Calculated properties

compound, functional, remark, hole barrier [eV]
largely disordered RhTi on amorphous HfO2 with 2 O/nm² between them, r2SCAN with HSE06 band edges, a learned potential made the glass; doubtful, 3.954
amorphous Al2O3 covered by crystalline IrTa, r2SCAN with HSE06 band edges, a learned potential made the glass; doubtful, 4.267
amorphous ZrO2 covered by BaCu, r2SCAN with HSE06 band edges, a learned potential made the glass; doubtful, 4.344
IrRe on amorphous Al2O3, r2SCAN with HSE06 band edges, a learned potential made the glass; doubtful, 3.597